[r²SCAN+D3(BJ)] BiSeI (C2/m), at the lattice parameters of BiSI: wavenumber of the lowest-lying optical phonon at the Brillouin zone centre (negative if imaginary) = 40.79 cm^-1